DFT results

With r²SCAN+rVV10, we obtain for Rh(111) in contact with rutile-type SiO2(110) an interfacial distance of 2.00 angstrom.
Calculations on Ir(111) in contact with MgTiO3(10−14) with r²SCAN+rVV10 yield an interfacial distance of 1.84 angstrom.
With r²SCAN+rVV10, we obtain for NiAl(110) in contact with Zr-terminated SrZrO3(010) an interfacial distance of 2.17 angstrom.
Calculations on Cr(110) on YVO4(110) (zircon structure) with r²SCAN+rVV10 yield an interfacial distance of 1.36 angstrom.
With r²SCAN+rVV10, we obtain for Ti(0001) on Sr-ended SrHfO3(101) (orthorhombic perovskite structure) an interfacial distance of 2.40 angstrom.
Calculations on CoAl(110) in contact with LiYF4(112) with r²SCAN+rVV10 yield an interfacial distance of 1.92 angstrom.
Calculations on Pd(111) in contact with CaMoO4(112) with r²SCAN+rVV10 yield an interfacial distance of 1.55 angstrom.
Calculations on Sn(100) in contact with HfGeO4(001) with r²SCAN+rVV10 yield an interfacial distance of 2.88 angstrom.
With r²SCAN+rVV10, we obtain for Be(0001) on TiN(001) (rock salt structure) an interfacial distance of 2.13 angstrom.
Calculations on Pb(111) in contact with MgTiO3(10−14) with r²SCAN+rVV10 yield an interfacial distance of 2.45 angstrom.
With r²SCAN+rVV10, we obtain for Nb(110) in contact with AlN(10−10) an interfacial distance of 2.23 angstrom.
With r²SCAN+rVV10, we obtain for Nb(110) in contact with LiTaO3(10−10) an interfacial distance of 1.43 angstrom.
Calculations on NiAl(110) in contact with Ca-terminated CaZrO3(010) with r²SCAN+rVV10 yield an interfacial distance of 2.47 angstrom.
Calculations on Ca(111) in contact with C49-type TiSi2(111) with r²SCAN+rVV10 yield an interfacial distance of 1.91 angstrom.
With r²SCAN+rVV10, we obtain for Sb(0001) on BP(110) (zinc blende structure) an interfacial distance of 2.08 angstrom.
With r²SCAN+rVV10, we obtain for Cd(0001) on Sn-ended SrSnO3(010) (orthorhombic perovskite structure) an interfacial distance of 2.23 angstrom.
With r²SCAN+rVV10, we obtain for Ba(110) in contact with Pd2Si(11−21) an interfacial distance of 2.19 angstrom.
Calculations on Re(0001) in contact with BaO-terminated BaSnO3(001) with r²SCAN+rVV10 (remark: the interface didn't stay intact) yield an interfacial distance of 2.22 angstrom.
Calculations on Ga(010) in contact with AlN(10−10) with r²SCAN+rVV10 yield an interfacial distance of 2.00 angstrom.
With r²SCAN+rVV10, we obtain for CuPd(110) in contact with baddeleyite-type HfO2(−111) an interfacial distance of 1.56 angstrom.
Calculations on Pt(001) in contact with LiYF4(112) with r²SCAN+rVV10 yield an interfacial distance of 1.97 angstrom.
With r²SCAN+rVV10, we obtain for V(110) in contact with La2O3(0001) an interfacial distance of 1.17 angstrom.
Calculations on Pd(111) on Bi2O3(010) (bismite structure) with r²SCAN+rVV10 yield an interfacial distance of 2.09 angstrom.
With r²SCAN+rVV10, we obtain for Sn(100) in contact with YF3(001) an interfacial distance of 2.68 angstrom.
With r²SCAN+rVV10, we obtain for Rh(111) in contact with tetragonal zirconia-type HfO2(101) an interfacial distance of 2.02 angstrom.
Calculations on Ni(111) on Y2Si2O7(111) (thortveitite structure) with r²SCAN+rVV10 yield an interfacial distance of 1.71 angstrom.
With r²SCAN+rVV10, we obtain for Al3Sc(111) in contact with Pt2Si(101) an interfacial distance of 1.35 angstrom.
Calculations on Pd(001) in contact with MgO(110) with r²SCAN+rVV10 yield an interfacial distance of 2.15 angstrom.
With r²SCAN+rVV10, we obtain for In(101) in contact with Hf-terminated SrHfO3(010) an interfacial distance of 2.58 angstrom.
Calculations on Sc(0001) on W-ended WC(0001) (tungsten carbide structure) with r²SCAN+rVV10 yield an interfacial distance of 2.49 angstrom.
Calculations on Ag(111) in contact with ZrO2-terminated BaZrO3(001) with r²SCAN+rVV10 yield an interfacial distance of 2.64 angstrom.
Calculations on Ru(0001) in contact with HfC(110) with r²SCAN+rVV10 yield an interfacial distance of 1.64 angstrom.